formula, symmetry, case, method, remark, result
CaAl₂, Fd3̄m, rearranged configuration of C initially on the Ca site, LAK + defect scattering theory, not checked against measurements; a host atom left its site as it relaxed, residual resistivity per atomic percent in the dilute limit 32.4 μΩ cm per at.%
h-boron nitride, -, "vacancy–Be defect pair (V_B–Be_B), at the measured lattice, charge -1, spin 1/2, about C1 symmetry, nucleus: B with 3 N at 1.39 to 1.44 Å, 1.41 Å from the atom with the most spin", DD-PBE0 on HSE06 geometries, -, ¹¹B isotropic HFCC -12.3 MHz; b(¹¹B) (A∥ = a + 2b) 5.85 MHz; ¹¹B quadrupolar coupling constant CQ 3.70 MHz; Voronoi spin population of the atom 0.004 electrons
amorphous indium-zinc oxide (1:5 In:Zn), -, "O atom (neighbours Zn at 1.86 Å (which has 3 O), Zn at 1.95 Å (4 O), Zn at 2.14 Å (4 O), In at 2.17 Å (5 O); 2.46 Å from the defect) at an O vacancy (charge +2; the missing O was bonded to 1 In and 3 Zn; nearest metals Zn at 2.0 Å, Zn at 2.2 Å, Zn at 2.5 Å, In at 2.6 Å and In at 3.3 Å)", r2SCAN, "not checked against measurements; a learned potential made the glass; without the cell's charged background, about 0.2 eV higher per unit of positive charge; with the core hole its sign may differ", O 1s BE shift (initial state only) vs. mean O BE of the defect-free film 0.46 eV; initial-state O 1s core-level binding energy shift relative to the same atom in the defect-free structure 0.85 eV
Mo replacing Si at a (011) twin boundary in NiSi (MnP-type), -, 1.51 at/nm² of solute, r2SCAN, the solute's site lies off the boundary plane; the solute changed the boundary's structure, smallest distance between an molybdenum atom and any nickel atom 2.41 angstrom; smallest distance between an molybdenum atom and any silicon atom 2.54 angstrom; QTAIM (Bader) atomic charge of the Mo solute 0.69 e; change in grain boundary normal expansion with respect to the clean boundary 0.15 angstrom
gaseous AlCl3(OH2), -, name: aquatrichloroaluminium, G0W0@ωB97X-D3(BJ)//ωB97X-D3(BJ), not checked against measurements, "binding energy of occupied level 2, counted from the highest, with levels of like energy grouped 11.8 eV; binding energy of occupied level 3, counted from the highest, with levels of like energy grouped 12.2 eV; binding energy of occupied level 4, counted from the highest, with levels of like energy grouped 13.4 eV; binding energy of occupied level 5, counted from the highest, with levels of like energy grouped 14.7 eV; binding energy of occupied level 6, counted from the highest, with levels of like energy grouped 16.5 eV; binding energy of occupied level 7, counted from the highest, with levels of like energy grouped 19.1 eV"
Ta substituting for W in amorphous Ru₄₆W₂₈N₂₆, -, arithmetic mean over sites, RPBE on r²SCAN geometries, not checked against measurements; a learned potential made the glass; only 2 sites gave a value, substitution energy with bulk Ta and bulk W as reference states -1.25 eV
OH-terminated α-cristobalite SiO₂(101) with 4.9 single Si-OH groups per nm², -, "band of the O-H stretch of OH bonded to Si (one mode per cell) at the reacting site before the step O-SiMe3* + ZrCl4 → O-ZrCl3* + SiMe3Cl (earlier: SiMe3(NMe2) binds at O-H and loses NMe2 as HNMe2), lateral cell size 1.6 nm²", PBEsol, "not checked against measurements; rough, from few k-points", in-plane infrared intensity Ix + Iy per cell 250 km/mol
a-LaAlO₃, -, "reaction Al-O + NH3 → Al-NH2 + H-O of one molecule with one Al-O bond, at one 1.78 Å bond picked for a low transition state, with the attacked Al bonded to 4 O, and the leaving O to 2 Al and 2 La at angles of 99°, 109° and 136° to the bond, with the molecule beside it, before it reacts", r²SCAN+rVV10, a learned potential made the glass; other bonds change too, Al–O distance (attacked atom to leaving atom) 3.26 angstrom; separation between the Al under attack and the incoming molecule's N 2.10 angstrom; separation of the migrating hydrogen from the molecule-derived nitrogen 1.04 angstrom; interatomic distance between the departing O and the migrating H 1.94 angstrom